Q: What does HISS give for Sn substituting for Pt in A15 Cr3Pt (space group Pm-3n) (1 in 8) (remark: doubtful: the cells may differ in a second way, such as a distortion that only some of them made, so their differences needn't come from the stated change)?
A: The N(E) within ~0.4 eV of E<sub>F</sub> is 0.440 states/eV per atom.

Q: What does r2SCAN+rVV10 give for a sheet of Mo2 S2 Se1 Te1 (space group C2/m, No. 12) (2-layer)?
A: The E<sub>vac</sub> − E<sub>VBM</sub> is 5.74 eV.

Task: estimate the DFT-PBEsol result for CaPd4P2 (space group P42/mnm).
Answer: bulk modulus B 153 GPa

Task: estimate the DFT (LDA) result for the (100) surface of CdHg2ZnS4 (space group I-42m) (8.6 Å film).
Answer: electron affinity (EA) 5.26 eV